Calculated properties

1. γ-Si₃N₄ (Fd-3m, no. 227): AFQMC on cohesion (against r2SCAN) change in cohesive energy on going from DFT to auxiliary-field QMC 0.11 eV per atom
2. rock salt MgO: AFQMC on cohesion (against r2SCAN) change in cohesive energy on going from DFT to auxiliary-field QMC -0.07 eV per atom
3. rock salt CsF: AFQMC on cohesion (against r2SCAN) change in cohesive energy on going from DFT to auxiliary-field QMC 0.08 eV per atom
4. rhombohedral ZnAl₂C₂ (R-3m, no. 166): AFQMC on cohesion (against r2SCAN) change in cohesive energy on going from DFT to auxiliary-field QMC -0.07 eV per atom